First-principles data

CaMn2O3 in Immm by PET-OMat-S (machine-learned potential) -> Debye temperature from elastic constants 550.7 K
tetragonal Mg2CuAlSe4 (magnesium copper aluminum selenide) in I-42m, No. 121 by vdW-DF -> Debye temperature from elastic constants 258.9 K
orthorhombic NbSe (niobium selenide) in Cmcm, No. 63 by DFT-PBEsol -> Debye temperature from elastic constants 409.5 K
Ga4In3N7 in R3m by DFT-HSE06 -> Debye temperature from elastic constants 493.9 K
trigonal RbZnCoH6 (rubidium zinc cobalt hydride) in P312, No. 149 by DFT (LDA) -> Debye temperature from elastic constants 343.1 K
orthorhombic VPt3 intermetallic in Pmmn, No. 59 by MEAM (force field) -> Debye temperature from elastic constants 322.9 K
monoclinic BaSr2Ag3O6 (barium strontium silver oxide) in C2/m, No. 12 by DFT-PBEsol -> Debye temperature from elastic constants 372.4 K
monoclinic PtSeTe in C2/m, No. 12 by rVV10 -> Debye temperature from elastic constants 199.0 K
orthorhombic SrIrNi intermetallic in Imma, No. 74 by DFT-HSE06 -> Debye temperature from elastic constants 277.4 K
monoclinic In3Al3As4Sb2 in Cm, No. 8 by PET-OMAD-S (machine-learned potential) -> Debye temperature from elastic constants 252.2 K
gamma-MnO2 in C2/m, No. 12 by DFT-r2SCAN (remark: not the ground state) -> Debye temperature from elastic constants 619.0 K
tetragonal KGaSnS4 (potassium gallium tin sulfide) in I-4, No. 82 by DFT-r2SCAN -> Debye temperature from elastic constants 210.2 K
orthorhombic Li2HgSiS2Se2 in Fmm2, No. 42 by DFT-HSE06 -> Debye temperature from elastic constants 246.1 K
rhombohedral BaAl2ZrO6 (barium aluminum zirconium oxide) in R-3, No. 148 by DFT-PBEsol -> Debye temperature from elastic constants 480.3 K
tetragonal CrIr intermetallic in P4/mmm, No. 123, in the unit cell of VIr by DFT-r2SCAN (remark: doubtful) -> Debye temperature from elastic constants 414.5 K
tetragonal Ti2FeCu intermetallic in P4/mmm, No. 123 by DFT-PBEsol -> Debye temperature from elastic constants 386.4 K